With DFT-PBE, we obtain for Al_Sn in HfSnO4 in Cmmm (under +1.6% of biaxial strain in the (100) plane ({110} on the underlying tetragonal axes), 1 in 4) an a-axis length of 6.728 angstrom, a unit cell dimension b of 7.008 angstrom, a unit cell dimension c of 3.274 angstrom, a mean distance between the dopant and its 6 nearest neighbours of 2.021 angstrom and a per-atom volume change ΔV/V_0 of -1.189 %.
Calculations on umangite (Cu3Se2) with DFT-PBEsol yield an a-axis length of 6.236 angstrom and a unit cell dimension c of 4.336 angstrom. In experiments on Cu3Se2 (P-421m), a = 6.402, c = 4.276 Å (umangite, tetragonal).
With PBE+D3(BJ), we obtain for SrSnNCl in R3m an a-axis length of 3.673 angstrom and a unit cell dimension c of 22.88 angstrom.
With DFT-PBE, we obtain for Al_Mg (site 3 of 3) in ordered Mg0.75Zn0.25F2 in Pmmm (1 in 9) an a-axis length of 3.114 angstrom, a unit cell dimension b of 6.774 angstrom, a unit cell dimension c of 6.684 angstrom, a mean distance between the dopant and its 6 nearest neighbours of 1.869 angstrom and a per-atom volume change ΔV/V_0 of 1.491 %.